{"compound": "CdₓMg₁₋ₓTe (x = 0.6875)/InₓGa₁₋ₓSb (x = 0.9375) heterojunction grown on Cd₀.₆₈₇₅Mg₀.₃₁₂₅Te(110)", "method": "HSE06 + spin-orbit coupling", "remark": "this method failed a lab check: barrier for electrons", "barrier height for electrons going from the first layer to the second layer [eV]": -0.741}
{"compound": "largely disordered La on amorphous HfSiO4 with 4.5 O/nm² between them", "method": "r2SCAN", "remark": "a learned potential made the glass; this method failed its lab check", "effective metal work function [eV]": 3.524}
{"compound": "P42/mnm MgF2(100) on P-4m2 Si3Ge(112) [diamond structure (110)]", "method": "r²SCAN+rVV10 with HSE06 band edges", "barrier height for holes going from the film to the substrate [eV]": -6.85, "barrier height for electrons going from the substrate to the film [eV]": 1.96}
{"compound": "Mo₂N(001) (I4₁/amd) grown on BaO(100) (Fm-3m)", "method": "r²SCAN+rVV10", "minimum interfacial distance [Å]": 2.12, "interface dipole potential [eV]": 2.69}
{"compound": "ScGa₂/Ge(110)", "method": "r2SCAN", "interfacial energy σ [J/m2]": 0.56}
{"compound": "amorphous SiO2/largely crystalline HfO2 with an oxide layer of 75% B and 25% Ce", "method": "r2SCAN", "remark": "a learned potential made the glass", "change in threshold voltage [V]": -0.508, "added thickness [Å]": 2.404, "excess energy per cation over the crystalline oxide [eV]": 0.256}
{"compound": "AlAs0.875P0.125/In0.3125Al0.625Ga0.0625As on In0.6875Al0.3125P(110)", "method": "HSE06 + spin-orbit coupling", "barrier height for electrons going from the first layer to the second layer [eV]": 0.138, "barrier height for holes going from the first layer to the second layer [eV]": -0.246, "theoretical Eg(first layer) [eV]": 1.902, "theoretical Eg(second layer) [eV]": 1.794}
{"compound": "NbSb₂(20-1) (C2/m) grown on SrAg₅(10-10) (P6/mmm)", "method": "r²SCAN+rVV10", "work of separation per unit area [J/m2]": 1.74, "minimum interfacial distance [Å]": 2.88, "Φ(film) − Φ(substrate) [eV]": 1.78}
{"compound": "InAs(110) (F-43m) on ZnTe(110) (F-43m)", "method": "HSE06", "barrier height for holes going from the film to the substrate [eV]": 0.11}
{"compound": "ScP/β-Ga₂O₃(001)", "method": "r2SCAN", "interfacial energy σ [J/m2]": -2.60}
{"compound": "vertical SnS/ZrSeS heterostructure of monolayers", "method": "r²SCAN+rVV10", "E_bind [meV/Å^2]": 17.23, "separation between the two sheets [Å]": 3.231, "interface dipole energy [eV]": -0.365}
{"compound": "AgAlTe₂(110) (I-42d) on ZnSnSb₂(110) (I-42d)", "method": "r²SCAN+rVV10 with HSE06 band edges", "remark": "not checked against measurements", "barrier height for holes going from the film to the substrate [eV]": -0.90, "barrier height for electrons going from the substrate to the film [eV]": 0.70}